- La2CoPdGe4Si2 in P4mm, 2 + 2 superlattice: PET-OMat-S (machine-learned potential) formation energy from the elements -0.65 eV per atom
- YZrCoNiAl in No. 25, 2 + 2 superlattice: GGA-PBEsol calculated band gap 0.00 eV